Compound; System; Theory; Remark; Result
clean β-Si3N4(0001) surface; B atom (bonded to 3 Cl, and to N of the surface) of intact adsorbed BCl3, areal coverage of 0.67 per square nanometer; r²SCAN on r²SCAN+rVV10 geometries; "the surface is metastable, as it has a lower form; at best metastable, as a reacted form is lower"; Bader charge of B (ground state) 2.07 e
cubic boron nitride; silicon incorporated on the boron sublattice, charge +1, atom: B with 4 N at 1.54 to 1.57 Å, 2.6 Å from the defect; r²SCAN; -; "Bader charge of B (ground state) 2.20 e; change in the Bader charge of B (from the perfect crystal) 0.01 e"